gas-phase reaction AsMe2 → AsMe + Me / a collision-limit estimate on ωB97M-V//PBE0-D3(BJ) (remark: not checked against measurements) / log10 of an upper bound on the high-pressure rate constant in s⁻¹ at 200 °C -10.3 / log10 of an upper bound on the high-pressure rate constant in s⁻¹ at 300 °C -5.5 / log10 of an upper bound on the high-pressure rate constant in s⁻¹ at 400 °C -2.1
reaction H2* + Br* → HBr* + H* on Si/Ti-terminated C54-TiSi2(131) (axes a < b < c) / rev-vdW-DF2 (remark: DFT didn't follow the whole path) / transition-state H–H bond length for the bond being broken 1.90 Å / H···Br distance in the TS geometry (bond making) 1.46 Å / magnitude of the TS imaginary frequency with the slab atoms held fixed 385 cm-1 / net Bader charge of the adsorbate at the transition state -0.50 e / ZPE(TS) − ZPE(reactant state) -0.05 eV
gaseous CHCl, name: chloromethylene / r2SCAN-D4//ωB97X-D3(BJ) (remark: this method's mean absolute error is over its lab check's limit; a ground state's spin is unsure) / vertical ionization energy 9.68 eV / electron affinity (adiabatic) 1.29 eV
H interstitial in amorphous In₂O₃, charge state +1, H forms a hydroxyl on an O with three In neighbours (2.12, 2.19, 2.55 Å), nearest other O 1.61 Å from H / r²SCAN (remark: a learned potential made the glass; this method's wavenumbers just missed their lab check) / ω(O-H), harmonic stretch 2750 cm-1 / r(O–H) 1.014 Å / Bader net charge on hydrogen 0.63 e
MoH2Cp2 adsorbed on Si-terminated hexagonal MoSi2(10-11) / rev-vdW-DF2 (remark: this method missed its lab check on binding energies) / harmonic free energy of adsorption at 10 Pa and 200 °C 0.08 eV / harmonic free energy of adsorption at 10 Pa and 300 °C 0.34 eV / harmonic free energy of adsorption at 10 Pa and 400 °C 0.60 eV
sinoite (disilicon dinitride oxide), hydrogen interstitial (Hᵢ), charge-state-specific ground-state geometry / HSE (remark: not checked against measurements) / formation energy relative to the unstrained crystal at -1.5% hydrostatic volume strain, charge +1, Fermi energy at the valence band edge -50 meV / formation energy relative to the unstrained crystal at +1.5% hydrostatic volume strain, charge +1, Fermi energy at the valence band edge 34 meV / change in defect formation energy at -2% biaxial strain in the (001) plane for charge state +1, with the Fermi level at the VBM -179 meV / change in defect formation energy at +2% biaxial strain in the (001) plane for charge state +1, with the Fermi level at the VBM 48 meV / ΔEf (q = +1, EF = E_VBM) at -1% strain under uniaxial stress along [100] -31 meV / ΔEf (q = +1, EF = E_VBM) at +1% strain under uniaxial stress along [100] 28 meV
the gas-phase reaction ZnHI → ZnI + H / a collision-limit estimate on ωB97M(2)//PBE0-D3(BJ) (remark: not checked against measurements) / log10 of an upper bound on the high-pressure rate constant in s⁻¹ at 200 °C -19.1 / log10 of an upper bound on the high-pressure rate constant in s⁻¹ at 300 °C -12.9 / log10 of an upper bound on the high-pressure rate constant in s⁻¹ at 400 °C -8.5
silicon (Si), chromium on a lattice site (Cr_Si), charge state 0, 2 unpaired spins / HSE06 (partly with r2SCAN force constants) + T-matrix (remark: not checked against measurements; leaves out scattering by the defect's spin or reorientation; from a small supercell, whose images affect the defect strongly) / phonon frequency at the scattering resonance 2.6 THz
bare (110) face of RuAl, Cl atom (bonded to P, and to Ru of the surface) of intact adsorbed PCl3, surface coverage 1.00 nm⁻² / RPBE ΔSCF on r2SCAN+rVV10 geometries (remark: not checked against measurements; at best metastable, as a reacted form is lower) / ΔBE(Cl 2p3/2) vs. Cl bonded to P in PCl₃(g) (adsorbate-free surface work function Φ added) -2.90 eV
an isolated pair of neutral Be and Ge atoms, lowest electronic state found / scalar-relativistic r2SCAN / E(next) − E(lowest) for the electron configurations found at R = 1.3 Å 0.55 eV / E(next) − E(lowest) for the electron configurations found at R = 1.4 Å 0.09 eV / E(next) − E(lowest) for the electron configurations found at R = 1.5 Å 0.35 eV / E(next) − E(lowest) for the electron configurations found at R = 1.6 Å 0.73 eV / E(next) − E(lowest) for the electron configurations found at R = 1.8 Å 0.83 eV / E(next) − E(lowest) for the electron configurations found at R = 2 Å 0.85 eV
isolated neutral Sc–In diatomic system, most stable electronic state found within the spin-unrestricted approach / scalar-relativistic r2SCAN (remark: the basis may hold a barely bound electron too tightly) / excess of α over β electrons at an interatomic distance of 0.25 Å 2
gas-phase ligand exchange between MoCl₅ and BH₃ to form MoHCl₄ and BH₂Cl / PW6B95-D3(BJ)//ωB97X-D3(BJ) (remark: not checked against measurements) / reaction enthalpy ΔHr (298 K) -41.0 kJ/mol
reaction IrOCl₂(g) + e⁻ → IrCl₂(g) + O⁻(g) / PBE0-D3(BJ)//ωB97X-D3(BJ) (remark: not checked against measurements) / Eth (thermochemical, 0 K) 2.86 eV
O vacancy with 2 added H atoms near the amorphous Al₂O₃/amorphous In₃GaZn₂O₈ interface, 0.4 angstroms inside the Al₂O₃ (amorphous) from interface 2 / TASK (remark: one site in one model; shallow levels aren't counted; the passivant doesn't stay bonded at the defect; the defect moves or rebonds away from this site; includes a wider rearrangement of the stack; its depth differs with its charge) / stable defect charge at EF − EV = 0, with EV that of a-In₃GaZn₂O₈ 4 e / stable defect charge for the Fermi level at the bottom of the conduction band of amorphous In₃GaZn₂O₈ 2 e
threefold-coordinated Si atom with one dangling bond and three Si neighbours, near the interface between HfO₂ and Si(001), 0.6 Å into the Si from interface 1, the upper (001) face of Si against HfO2, total charge 0, reaction: Si• + H2O → Si-OH + H / HSE (remark: one path at one site in one model; the released atom ends up bonded, not free; an end point may not be fully relaxed; not checked against measurements) / energy of the initial state with respect to the neutral dangling bond plus free H₂O -0.01 eV / EFS relative to neutral DB + H₂O(g) 0.34 eV
3C-silicon carbide, hafnium dopant on a silicon site (Hf_Si), dopant-favourable growth limit, (Δμ_Hf, Δμ_Si) = (-1.65, -0.07) eV with respect to the elements / r2SCAN with HSE06 band edges (remark: not checked against measurements) / charge-state 0 formation energy (EF at the VB maximum) 3.34 eV / formation energy with the Fermi level at midgap 3.34 eV
a-InGaZnO₄, O atom (bonded to 2 In, 1 Ga and 1 Zn; 2.76 Å from the defect) at an O vacancy holding two H (charge 0; as two H on metals; the missing O was bonded to 2 Ga and 1 Zn; nearest metals Ga at 1.9 Å, Zn at 2.1 Å, Ga at 2.5 Å, Ga at 3.1 Å and Zn at 3.4 Å) / LAK on r2SCAN geometries (remark: such values missed their lab check; a learned potential made the glass) / ¹⁷O NMR quadrupolar coupling parameter C_Q 1.92 MHz
acetic acid adsorbed on Ge(100)-(2×1), with one H on each dimer atom, coverage 0.78 per nm², intact / rev-vdW-DF2//r2SCAN+rVV10 (remark: not checked against measurements) / ΔE_ads (negative means binding) -0.32 eV
cubic diamond (carbon), cobalt on a lattice site (Co_C) / G0W0 from r2SCAN + r2SCAN relaxation energies (remark: less sure for a partly filled d or f shell; the host's gap may be too narrow; not converged with the cell's size; not checked against measurements) / charge-state transition level (+/0) referenced to the VBM 2.33 eV
transition state of the gas-phase reaction Mo(cyclo[CH2CHCHCHCHCHCH])(CO)2 + B(OH)(OSiH3)2 → MoH(cyclo[CH2CHCHCHCHCHCH])(OB(OSiH3)2)(CO)2, singlet path; second reactant: a molecular model of boron's hydroxyl; surface modeled: silica / ωB97X-D3(BJ) / magnitude of the imaginary wavenumber 1141 cm-1 / Hirshfeld group charge Q of the atoms originating from the first reactant 0.26 e
dissociative (e,2e) reaction of gas-phase AlO₂ leading to neutral AlO and the O⁺ ion / PBE0-D3(BJ)//ωB97X-D3(BJ) (remark: not checked against measurements) / Eth (thermochemical, 0 K) 17.55 eV
amorphous SiOCN with 11 at.% H (Si₄₀O₄₀N₁₈C₁₀H₁₄ model), reaction Si-O + H2 → Si-H + H-O of one molecule with one Si-O bond, at a representative 1.63 Å Si–O bond, attacked Si coordinated by 2 O, 1 N and 1 C, leaving O by 2 Si, Si–O–Si angle 126° / rev-vdW-DF2 on r2SCAN+rVV10 geometries (remark: the same calculation in r2SCAN+rVV10 missed its lab check on reaction energies; the glass is a bond-switching model; the attacked bond doesn't fully break) / ΔE_rxn (vs. free molecule + empty glass, negative = favourable) 2.04 eV
isolated neutral Sc–Ru diatomic system, most stable electronic state found, E = 0 for the dissociated atoms / scalar-relativistic ωB97M-V (remark: not checked against measurements) / V(r = 1.2 Å) 34.15 eV / V(r = 1.3 Å) 18.19 eV / V(r = 1.4 Å) 8.429 eV / V(r = 1.5 Å) 2.720 eV / V(r = 1.6 Å) -0.399 eV / V(r = 1.8 Å) -2.547 eV
an isolated pair of neutral Ru and Xe atoms, lowest electronic state found, relative to the separate atoms / scalar-relativistic r2SCAN (remark: not checked against measurements) / V(r = 0.35 Å) 8923.2 eV / V(r = 0.4 Å) 6163.6 eV / V(r = 0.45 Å) 4455.4 eV / V(r = 0.5 Å) 3313.9 eV / V(r = 0.6 Å) 1891.6 eV / V(r = 0.7 Å) 1094.7 eV
bare cubic TaN(100), distorted, reaction MoO2Cl2 → MoO2Cl* + Cl*, surface cell area 1.54 nm² / rev-vdW-DF2//r2SCAN+rVV10 (remark: not checked against measurements; a structure isn't fully relaxed; its electronic state is in doubt; the ideal slab's distortion is peculiar to this cell; the product is barely a minimum) / ΔEr for forming the adsorbed products from the non-interacting reactants -4.95 eV
gas-phase reaction Ge(vinyl)Cl3 → GeHCl3 + C2H2 / transition-state theory on CCSD(T)//PBE0-D3(BJ) (remark: not checked against measurements) / lg(k∞/s⁻¹) at T = 200 °C -32.4 / lg(k∞/s⁻¹) at T = 300 °C -24.4 / lg(k∞/s⁻¹) at T = 400 °C -18.7
isolated neutral K–I diatomic system, most stable electronic state found within the spin-unrestricted approach / scalar-relativistic r2SCAN (remark: spin-contaminated, so the true ground state's may differ) / excess of α over β electrons at an interatomic distance of 0.3 Å 2
the reaction CH2C* → CH2* + C* on Si-terminated CoSi2(111) / rev-vdW-DF2 (remark: not checked against measurements; the surface itself rearranges) / reaction energy with each species adsorbed separately 0.82 eV
W(110) with 5.3 Cl per nm² on its terrace, etch step *WO2 + *Cl → WO2Cl(g) (the W is an adatom, and takes Cl from the terrace), 1.13 nm² cell / rev-vdW-DF2//r2SCAN+rVV10 (remark: not checked against measurements) / energy barrier 0.80 eV / ETS − E_products(ads) 0.55 eV
gaseous GeH3(NCO), name: (isocyanato)germane / ωB97X-D3(BJ) / Hirshfeld partial charge on germanium 0.41 e / per-atom H Hirshfeld charge -0.05 e / Hirshfeld charge on the isocyanato ligand -0.27 e
Hf₂Hg in I4/mmm, r2SCAN-relaxed structure / r2SCAN + Boltzmann transport with a constant mean free path (remark: not checked against measurements; the lattice has imaginary phonons at 295 K in one or more functionals) / Δρ⊥/ρ0 (orbital, averaged over three axes, Bλ = 100 T·nm) 0.79 % / Δρ⊥/ρ0 (orbital, averaged over three axes, Bλ = 1000 T·nm) 31 % / ordinary (orbital) longitudinal magnetoresistance averaged over three axes at a field–mean-free-path product of 100 T nm 0.23 % / ordinary (orbital) longitudinal magnetoresistance averaged over three axes at a field–mean-free-path product of 1000 T nm 7.8 %
silicon dangling bond with three silicon neighbors after fluorine addition, close to the interface of Si₂N₂O with Si(001), 1.0 Å deep in Si, measured from interface 2 / HSE (remark: one site in one model; the site was built around H, so may be tight; a lower structure may be missing; not checked against measurements) / defect binding energy (positive if binding is favorable) relative to F_i placed 8.0 Å inside the Si, with the Fermi energy at the VBM of Si 2.26 eV / energy required to move the bound F to an interstitial site 8.0 Å into the Si when the Fermi level lies at mid-gap of Si 2.82 eV / binding energy with respect to the fluorine interstitial 8.0 Å deep in the silicon (positive when bound) for a Fermi level at the silicon conduction band edge 2.58 eV